Simulation summary

Calculations on CSe2 in P42/mnm with HISS yield a calculated bandgap energy of 3.47 eV.
Experimentally, Cu2BaS2 (α, Pnma) has a band gap of 2.3 eV. With DFT-r2SCAN, we obtain for β-Cu2BaS2 a calculated bandgap energy of 0.75 eV.